Simulation summary

[PBEsol ΔSCF on HSE06 geometries] SiO2 on the (110) surface of Si0.75Ge0.25 constrained in plane to the silicon lattice, Si atom (bonded to 3 Si at 2.35 to 2.37 Å; 0.0 Å from the defect's centre; 0.6 Å into the Si0.75Ge0.25 from the interface) at a Si dangling bond (backed by three Si, a centre of the Pb family) (charge -1; 0.6 Å into the Si0.75Ge0.25 from the interface) in a stack (remark: atoms' shifts narrowly missed their lab check; one small model of the interface; the frozen core made Si's shifts 12% too large in test molecules): Si 2p XPS chemical shift relative to the average binding energy inside defect-free Si0.75Ge0.25 = -1.32 eV, initial-state contribution to the Si 2p core-level shift relative to the mean line position inside defect-free Si0.75Ge0.25 = -1.38 eV, screening part of ΔBE(Si 2p) vs. avg. BE inside defect-free Si0.75Ge0.25 = 0.06 eV
[r2SCAN + T-matrix] rutile SnO2, As_{O} defect, charge state +3, As relaxed off-center, resembling an interstitial–vacancy pair (remark: not checked against measurements; the defect's scattering is probably a little low; a charged defect's resonance can depend on the cell's size): lowest phonon scattering resonance frequency (sharp or broad) from phase-shift analysis = 1.9 THz
[r²SCAN] hexagonal Re (space group P63/mmc, hexagonal), free-standing (10-10) slab, 0.72 nm thick,, N = 6 atomic layers, both surfaces ending in Re, truncated 0.80 Å above the next plane, T = 300 K, J ∥ [1-210], atomic-sphere-projected weights: fraction of the ballistic conductance carried by layer 1 from the top = 19.8 %, fraction of the ballistic conductance carried by layer 2 from the top = 15.2 %, fraction of the ballistic conductance carried by layer 3 from the top = 15.0 %
[HISS] B4 ZnO, nearest-neighbor In_{Zn}–H_{i} pair, net magnetization 1 μB (q = +1), 0 μB (q = 0), metastable geometry for q = 0 (remark: one charge is never the lowest (negative U); the pair isn't bound at some charges; this method missed its lab check): transition level ε(0/+) measured from the VBM = 3.00 eV, transition level ε(0/+) measured down from the CBM = 0.46 eV
[r²SCAN] m-ZrO2, C_{i} defect, net magnetization 1 μB (q = +3), 0 μB (q = +2), metastable geometry for q = +3 (remark: one charge is never the lowest (negative U); from an extrapolated curve; such values missed their lab check): Franck–Condon relaxation energy in charge state +3 after a vertical transition from charge state +2 = 1.02 eV, Huang–Rhys factor S for relaxation in charge state +3 from the geometry of charge state +2 = 22
[r2SCAN+rVV10] antipolar orthorhombic Pbca ZrO2 with cation fractions of 6.25% magnesium and 12.5% niobium, fully relaxed, single Zr26Nb4Mg2O64 SQS: effective coordination number around Nb = 6.4, average length of bonds to Nb = 2.043 Å, effective coordination number around Zr = 6.8, average length of bonds to Zr = 2.143 Å, effective coordination number around Mg = 6.5, average length of bonds to Mg = 2.169 Å
[HSE06] interstitial H near the interface of Al2O3 on Si(001), 6.3 Å into the amorphous Al2O3 from interface 1, the upper (001) face of Si against Al2O3, bonded to 1 O at charge +1, bonded to 2 Al at charge -1 (remark: one site in one model; its depth differs with its charge): net spin magnetic moment in charge state -1 = 0.00 Bohr magnetons, d(H–Al), shortest bond of the H atom, q = -1 = 1.715 Å, IAO charge of the H atom, charge state -1 = -0.25 e
[optB88-vdW//rev-vdW-DF2] reaction Ni(cyclo[CCHCHCHCH])(Cp)* → Ni(Cp)* + cyclo[CCHCHCHCH]* on Al-terminated Ni2Al3(10-11) (remark: this method puts whole depositions too far uphill): ΔE_rxn (species adsorbed separately) = -0.74 eV
[optB86b-vdW] parallel bilayer of H-WTe2 on SnS2 sliding from AbC AbA to AbC BcB stacking, atomic planes listed from the bottom, A/B/C for anions, layers strained to share one in-plane unit cell (remark: not checked against measurements; rough, as the gap is nearly or fully closed): Δ(V_vac,top − V_vac,bottom) = 47.6 mV, switchable 2D sheet polarization (half the size of the change in dipole per area normal to the plane) = 0.211 pC/m
[rev-vdW-DF2] pristine (100) face of MgO, ordered monolayer of the carboxylic acid C13H26O2 (R-COOH → RCOO* + H*, R = dodecyl, H* on a surface anion), surface density 4.55 molecules per nm², 2 in each cell (remark: this kind of calculation missed its lab check): monolayer height, measured from the uncoated surface's highest atom to the molecules' highest atom with H omitted = 15.0 Å
[r2SCAN+rVV10] GaN (0001) face bearing NH3 on one in four first-layer Ga atoms and NH2 on all the others, once Cl has displaced 5.7 NH2/nm², surface unit cell of 1.05 nm² (remark: from a provisional projection; the polar slab has an unscreened field): average Ga-N back-bond ICOHP before surface modification (bonds that stay intact, surface Ga that receives 1 added Cl) = -5.80 eV, ICOHP_avg,after of retained Ga–N back bonds for surface Ga coordinated by 1 added Cl = -5.72 eV
[transition-state theory with Eckart tunneling on ωB97M-V//ωB97X-D3(BJ)] the gas-phase protolysis Ta(NH2)3Cl2 + NH3 → Ta(NH2)4Cl + HCl (remark: this method missed its lab check on rates): log10 per-collision reaction probability (HPL, 100 °C) = -10.8, log10 per-collision reaction probability (HPL, 200 °C) = -9.4, log10 per-collision reaction probability (HPL, 300 °C) = -8.6, log10 per-collision reaction probability (HPL, 400 °C) = -7.9
[PBEsol on HSE06 geometries] cubic C (space group Fd-3m, cubic), S_{C} defect, charge -1, spin 1/2, about C2v symmetry, nucleus: C with 4 C at 1.53 to 1.58 Å, 2.67 Å from the atom with the most spin, mean of 2 alike (remark: probably depends on the cell's size): ¹³C isotropic hyperfine parameter a_iso = 71.5 MHz, ¹³C anisotropic hyperfine parameter b (A∥ = a + 2b) = 0.52 MHz, ∫(ρ↑ − ρ↓) dV over the atom's Voronoi cell = 0.015 electrons
[harmonic transition-state theory on r2SCAN+rVV10//rev-vdW-DF2] reaction Co(iPr-amd)2* → Co(iPr-amd)* + iPr-amd* on Si-terminated CoSi2(111) precovered with 4.0 I per nm², 1.49 nm² cell, iPr-amd: N,N'-diisopropylacetamidinate (remark: the same calculation in rev-vdW-DF2 missed its lab check on clean surfaces' barriers; a lower path may have been missed; may be too fast, as any rise to the separated fragments isn't counted; may be bound too weakly, as this method favours another spin): 200 °C forward rate constant, log10(k/s⁻¹) = -0.2, 300 °C forward rate constant, log10(k/s⁻¹) = 1.7, 400 °C forward rate constant, log10(k/s⁻¹) = 3.0
[LAK on r2SCAN geometries] amorphous Ga-Zn oxide (Ga:Zn = 1:1), O atom (bonded to 2 Ga and 1 Zn; 3.13 Å from the defect) at interstitial H (charge -1; as H on metal; nearest metals Zn at 1.6 Å, Zn at 1.8 Å, Ga at 2.9 Å, Zn at 3.2 Å and Zn at 3.3 Å) (remark: such values missed their lab check; a learned potential made the glass; usually not the lowest form at this charge): ¹⁷O C_Q = 5.80 MHz
[LC-ωPBE-D3(BJ)/SMD//B3LYP-D4] the aqueous cleavage of the Si-Si bond of SiF3-Si(OH)3 (a cluster model of silicon) by F⁻, 3 further explicit waters, etchant at 1 mol/L, an alternative to the lowest path found, associative path (remark: this method missed its lab check; rough, as a constrained structure stands in for a saddle): free energy of activation ΔG_act (25 °C, max. rise from reactants or any prior minimum) = 118.6 kJ/mol
[PBEsol on HSE06 geometries] non-crystalline SiO2 on rutile SnO2(101), mean line of the regular Si atoms inside the amorphous SiO2 in a stack (remark: one small model of the interface; the frozen core made Si's shifts 12% too large in test molecules): standard deviation of the site-resolved initial-state Si 2p XPS shifts = 0.18 eV
[PBEsol] hydroxylated α-Al2O3(0001), with 15.3 bridging OH per nm², band of the bend of OH bonded to two Al (mixed with the Si-O stretch of O bonded to two Al and Si; the 2nd highest in wavenumber of 3 such; one mode per cell) at the reacting site before the step O-SiMe3* + AlMe3 → O-AlMe2* + SiMe4 (earlier: SiMe3(NMe2) binds at O-H and loses NMe2 as HNMe2), 1.4 nm² cell (remark: such values missed their lab check in r2SCAN+rVV10): band position (harmonic approximation) = 864 cm-1
[r²SCAN] ferroelectric orthorhombic HfO2, nearest-neighbor N_{O}–Sr_{Hf} pair, charge -1, at a 3-fold site of O, C1 symmetry, atom: the defect's N, with 1 O, 3 Hf and 1 Sr as neighbours: Einstein frequency along the stiffest axis (all other atoms fixed) = 716 cm-1, Einstein wavenumber along the intermediate principal axis (all other atoms fixed) = 608 cm-1, ν̃_E (softest axis, all other atoms fixed) = 350 cm-1
[r2SCAN on r2SCAN+rVV10 geometries] free-standing (-111) slab of monoclinic (P21/c) ZrO2 with 6 cation layers, bare slab, 2 Ga_Zr + 1 V_O per 44 Å² cell, Ga in the middle layers (remark: not checked against measurements): solution energy per Ga, taking up β-Ga2O3 and giving off monoclinic ZrO2 = 1.272 eV per Ga, magnitude of the doping-induced change in the vacuum-level step = 0.10 eV
[optB88-vdW//rev-vdW-DF2] dissociation of adsorbed AlH2F into adsorbed AlH2 and F on the Al/Ru-terminated RuAl(110) surface (remark: this method puts whole depositions too far uphill): ΔE_rxn (species adsorbed separately) = 1.44 eV
[r2SCAN+rVV10] H-covered 3C-SiC(001)-2×1, reaction Al(CH3)3(g) + H* → Al(CH3)2* + CH4(g) (exchange with a surface group; the two bonds swap partners) at a surface Si atom, 1.52 nm² cell: Al-Si bond length of the newly formed bond in the product = 2.50 Å
[r²SCAN] an extra Ge atom in phosphosilicate glass with one P to eight Si, charge +1, mean over cells' lowest sites (remark: the glass is a bond-switching model): Bader partial charge of germanium = 0.81 e, net magnetic moment (spin) = 1 Bohr magnetons
[r2SCAN+rVV10] cluster of 2 Bi atoms on the clean β-Si3N4(0001) surface, most stable configuration found, no reaction with the surface (remark: this method missed its lab check; the surface is metastable, as it has a lower form): cluster binding energy per atom vs. separated adatoms on the surface (positive = bound) = 0.57 eV, dissociation energy for loss of one atom as an isolated adatom = 1.14 eV, per-atom atomization energy of the supported cluster, to free atoms and the bare surface = 3.40 eV